DFT results

Compound & Space group & System & Functional & Remark & Result \\
\hline
hydrogen-terminated silicon (110) surface with one H atom on each topmost Si & - & reaction Si-H* + Si2H6 → Si-SiH3* + SiH4, 1.25 nm² periodic slab, gas held at 10 Pa & transition-state theory on ωB97M-V//r2SCAN+rVV10 & not checked against measurements & kB T² d ln k_des/dT for the gaseous product at 250 °C 0.08 eV; log10 of the first-order rate constant for desorption of the gaseous product in s⁻¹ at 250 °C 12.5 \\
gaseous InF3(CO) & - & name: carbonyltrifluoroindium & ωB97X-D3(BJ) & - & zero-point energy 0.328 eV; harmonic wavenumber of the lowest-frequency vibration 39 cm⁻¹; maximum harmonic wavenumber ν̃_max 2326 cm⁻¹ \\
gas-phase reaction [GaMe2Et]2 → 2 GaMe2Et & - & - & PBE0-D3(BJ) & - & dissociation enthalpy (T = 298 K) 29.2 kJ/mol; ΔS(298 K, 1 bar) for the reaction 214 J/(mol K) \\
α-Al2O3 & R-3c & carbon–yttrium defect pair (CAl–YAl), charge state +1, C1 symmetry & r²SCAN & - & mean C–O distance (defect C to 3 O neighbours) 1.295 Å; net spin magnetic moment 0 Bohr magnetons \\
the reaction C2H4* + O* → CH2CH* + OH* on Co(0001) & - & - & optB88-vdW//rev-vdW-DF2 & not checked against measurements & reaction energy for separately adsorbed reactants and products 0.37 eV \\
Cu self-diffusion along the coincidence interface of Cu(111) with C-terminated 3C-SiC(-1-1-1) & - & 13:9 surface unit cells, twist angle 13.9°, in-plane strain in SiC of -1.4% and -1.4% & RPBE & the same calculation in r2SCAN missed its lab check; an idealized interface & copper vacancy formation energy 0.44 eV; E_f(Cu_i) 2.25 eV \\
Al3Zr & I4/mmm & migration of a lattice Al atom into a neighboring V_Al site, 2.83 Å hop within the 4d Al sublattice, along (-0.5, -0.5, 0) in crystal coordinates, Al3Zr-type (D0_23) structure & r²SCAN & not checked against measurements & saddle-point energy relative to the initial state 0.70 eV \\
C11b MoSi2(110)/N/C11b MoSi2(110) junction with 11.3 N atoms/nm² & - & layers listed bottom to top, close-packed directions aligned & PBEsol + Landauer transport & the same calculation in r2SCAN missed its lab check on sharp joins of pure metals; an idealized interface; sensitive to the cell, as the crystal has few channels; a lower structure may exist & specific resistance 34.5 fΩ m²; average reflection probability R 80.7 %; Landauer G/A 0.02337 ×10¹⁵ S/m² \\
pyridine adsorbed on amorphous SiO2 with 2.1 OSiMe3 and 2.1 OH per nm² & - & molecular adsorption, coverage 0.69 nm⁻² & RPBE-D3//r2SCAN+rVV10 & not checked against measurements; distant slab atoms move, so it may depend on the cell's size; one small patch, and a learned potential made the glass; the surface is metastable, as it has a lower form & adsorption energy, negative when adsorption is favourable -0.75 eV \\
amorphous Si3N4 with 4.3 NH2 and 4.3 NH per nm² & - & reaction [CH3O3S]* + Ru(EtCp)2 → EtCp* + [CH3O3S]Ru(EtCp) (Ru(EtCp)2 = bis(ethylcyclopentadienyl)ruthenium) at a full inhibitor layer of methanesulfonic acid (bound by MeSO3H + NH2* → CH3SO3* + NH3; 3.4 per nm²), 1.16 nm² cell, gas at 10 Pa & transition-state theory on ωB97M-V//r2SCAN+rVV10 & not checked against measurements; from a constrained structure, not a true saddle; its edge-sharing tetrahedra may be unusually reactive; one patch of a glass that a learned potential made; the slab has a lower form; with estimated vibrations & base-10 logarithm of the unimolecular rate constant from the adsorbed state in s⁻¹ at 250 °C -43.5 \\
isolated slab of 6 cation layers cut parallel to the (100) plane of β-Ga2O3 (space group C2/m) & - & orientation referred to a 12.2 Å × 3.0 Å × 5.8 Å cell, 2×1 periodic cell, after adsorption of 1 H2O per 35 Å² on each face & PBEsol on r2SCAN+rVV10 geometries & the same calculation in r2SCAN+rVV10 missed its lab check & E_surf (mean of both faces, relative to the crystal and free H2O at 0 K) 0.29 J m⁻²; [E(slab + n H2O) − E(bare slab) − n E(H2O)]/n -0.654 eV \\
Si2N2O & Cmc21 & oxygen vacancy (VO), charge +1, spin 1/2, about Cs symmetry, nucleus: Si with 3 N at 1.69 to 1.70 Å, with the most spin, mean of 2 alike & r2SCAN on HSE06 geometries & this charge is never the stable one & ∫(ρ↑ − ρ↓) dV over the atom's Voronoi cell 0.301 electrons \\